Simulation summary

r2SCAN+rVV10 gives sodium tin sulfide (Na4SnS4) (space group P-421c) a formation energy from the elements of -1.15 eV/atom.
r2SCAN+D4 gives As2Se3 (space group Cc) a magnetic moment of 0.00 μB per atom.
r2SCAN predicts that thallium indium oxide (TlIn2O4) (space group Fd-3m) has a density of 7.96 g/cc, a cohesive energy E_c of 4.08 eV/atom and a total DOS at the Fermi energy of 0.32 per eV per atom.
r2SCAN predicts that the Sr3B2O6 (01-15) surface (space group R-3c) has a surface energy per unit area of 0.80 J m⁻².
r2SCAN gives magnesium beryllium fluoride (MgBeF4) (space group Cmcm) a K_0 of 61 GPa.
r2SCAN gives a (100) slab of nickel hydride (Ni8H7) (space group Fm-3m) a hydrogen adsorption energy calculated with the r²SCAN functional of -0.80 eV.
r2SCAN gives the (0001) surface of LaThB4C2 (space group R-3m) a surface energy per unit area of 1.65 J m⁻².
RPBE gives the In24Ba28OSe19 (001) surface (space group Cm) (remark: relaxed again to a volume 8% larger than its try's) a ΔE_H (RPBE) of 0.07 eV.